Simulation summary

a Cu₂Al₂SeS₃(110) slab (space group C2) (Cu-terminated, with S and Cu beneath, from the bulk band edges) was studied in DFT-HSE06, where its ionization potential equals 6.05 eV.

a CdC₁₀N₂H₈I₂(021) slab (space group Cmmm) (terminated by 4 H, with C₄I beneath, from the bulk band edges) was studied in r2SCAN+rVV10, where its ionization potential equals 5.96 eV.